{"formula": "c-BN", "case": "B on the N site, charge 0, spin 1, about Cs symmetry, nucleus: B with 3 N at 1.53 to 1.55 Å and 1 B at 1.73 Å, 1.73 Å from the atom with the most spin, mean of 2 alike", "xc": "HSE06", "remark": "the ground state is unsure; in a test radical the isotropic part was over 25% off the all-electron value", "principal ¹¹B hyperfine coupling constant of smallest magnitude [MHz]": 34.1, "middle ¹¹B hyperfine tensor eigenvalue (ordered by magnitude) [MHz]": 34.6, "largest-magnitude principal value of A(¹¹B) [MHz]": 75.4, "core contribution to A_iso(¹¹B) [MHz]": -14.2}